DFT results

Calculations on InScN2 (P3m1) with r2SCAN (remark: doubtful: it includes the strain energy of another functional's geometry) yield a ΔH$_f$ of -0.99 eV atom⁻¹. Calculations on orthorhombic In2GaAlP4 (Pmm2, orthorhombic) with PBE yield a ΔH$_f$ of -0.36 eV atom⁻¹.